Within ωB97X-D3(BJ), the gas-phase formation of SiHF2N(CH3)2 and H2 from SiH2FN(CH3)2 and HF by protonolysis is found to have an entropy of reaction at 298 K and 1 bar of -18.0 J/(mol K) and a zero-point energy correction to the reaction enthalpy of -11.8 kJ mol⁻¹.
the gas-phase formation of Mo(NH2)3Cl and HCl from Mo(NH2)2Cl2 and NH3 by protonolysis was studied in ωB97X-D3(BJ), where its entropy of reaction at 298 K and 1 bar equals -6.9 J/(mol K) and its zero-point energy correction to the reaction enthalpy equals -8.5 kJ mol⁻¹.